N DB with three Ga back bonds near the Si3N4/Al0.25Ga0.75N interfaces on the polar faces, 0.9 Å into the Al0.25Ga0.75N from interface 2, the N face, (000-1), of Al0.25Ga0.75N against Si3N4, total charge 0, reaction: N• + H2 → N-H + H by DFT (r2SCAN) (remark: one path at one site in one model; the released atom ends up bonded, not free; not checked against measurements) -> saddle-point energy relative to the neutral dangling bond and H2 at infinite separation 0.80 eV, relative energy of the final state (zero: separated neutral dangling bond and H2 gas molecule) -0.27 eV, ΔE(∞), reactants and products each at infinite separation 0.07 eV
N DB with three Ga back bonds near the Si3N4/GaN interfaces on the polar faces, 0.8 Å into the GaN from interface 2, the N face, (000-1), of GaN against Si3N4, total charge 0, reaction: N• + H2 → N-H + H by LC-ωPBE (remark: one path at one site in one model; the released atom ends up bonded, not free; not checked against measurements) -> saddle-point energy relative to the neutral dangling bond and H2 at infinite separation 0.70 eV, ΔE(∞), reactants and products each at infinite separation -0.44 eV
Ga dangling bond back-bonded to three N atoms near the interface of SiO2 on the polar faces of GaN, 0.7 Å into the GaN from interface 1, the Ga face, (0001), of GaN against SiO2, total charge 0, reaction: Ga• + H2 → Ga-H + H by RPBE (remark: one path at one site in one model; the released atom ends up bonded, not free; not checked against measurements) -> saddle-point energy relative to the neutral dangling bond and H2 at infinite separation 1.68 eV, relative energy of the final state (zero: separated neutral dangling bond and H2 gas molecule) 1.13 eV, ΔE(∞), reactants and products each at infinite separation 1.53 eV